Simulation summary

At the r²SCAN+D3(BJ)-ATM level, TaTi<sub>2</sub>N<sub>3</sub> (Immm, orthorhombic) shows a V/N of 9.8 Å3/atom.
According to PET-MAD-S 1.6 (machine-learned potential), GaNaFr<sub>2</sub>Cl<sub>6</sub> (Fm-3m, cubic) has a V/N of 28.2 Å3/atom.
According to hybrid DFT (HSE06), ZnTl2SnP4 (I-42m) has a formation energy per atom of -0.04 eV/atom.
At the DFT (r2SCAN) level, IrRuCo<sub>2</sub>Sc<sub>2</sub> (C2/m, monoclinic) shows a density of states within about 0.4 eV of the Fermi energy of 0.758 states/eV per atom, a spin polarization P close to the Fermi level of -22.14 %, a maximum zone-centre vibrational frequency of the computational cell of 325.1 1/cm and a largest local magnetic moment (spin contribution) of 1.838 Bohr magnetons.
At the DFT (PBEsol) level, B<sub>4</sub>P<sub>2</sub>AsSb (P-4m2, tetragonal) shows a V/N of 13.4 Å3/atom.
According to DFT (r2SCAN), TiTa2Mo3 (Cmm2) has an electron-phonon resistivity at 300 K of 28.4 micro-ohm cm.
At the DFT (r2SCAN) level, L11 PtCu (R-3m) (+4.5% biaxial strain in the (11-20) plane, other dimensions held) shows an average nearest-neighbor distance of 2.716 Å, a minimum distance from Cu to its nearest neighbors of 2.716 Å and a maximum first-shell bond length around copper of 2.808 Å.
At the MACE-MPA-0 (machine-learned potential) level, InB6P7 (Imm2) shows a lowest zone-center optical phonon frequency (negative if imaginary) of 54.71 1/cm.
At the PET-OMat-S (machine-learned potential) level, LaScSi<sub>2</sub> (Amm2, orthorhombic) shows a G<sub>Hill</sub> of 41.32 GPa, a VRH-averaged elastic modulus E of 104.8 GPa, a VRH Poisson's ratio of 0.268, an aggregate compressional wave velocity V<sub>P</sub> of 5.405 km s⁻¹, a transverse sound velocity v<sub>t</sub> of the polycrystalline aggregate of 3.044 km s⁻¹ and an elastic-constant Debye temperature T<sub>D</sub> of 358.0 K.
According to optB88-vdW+U, MnMgC<sub>2</sub>O<sub>6</sub> (R-3, rhombohedral) has a net magnetic moment μ of 0.50 μB per atom.
According to DFT (r2SCAN), Ba2AgCu (R3m) has a lowest zone-center optical phonon frequency (negative if imaginary) of 45.27 1/cm.
According to optB86b-vdW+U, Pd<sub>2</sub>MnO<sub>6</sub> (P-31m, trigonal) has a net magnetic moment μ of 0.33 μB per atom.